At the r²SCAN level, In2PdLa [Cmcm] shows a critical temperature for superconductivity with Coulomb parameter μ* = 0.10 of 3.8 K and a critical temperature for superconductivity with Coulomb parameter μ* = 0.16 of 2.1 K.

At the r²SCAN level, Zr5Te4 [I4/m] shows a critical temperature for superconductivity with Coulomb parameter μ* = 0.10 of 0.85 K and a critical temperature for superconductivity with Coulomb parameter μ* = 0.16 of 0.15 K.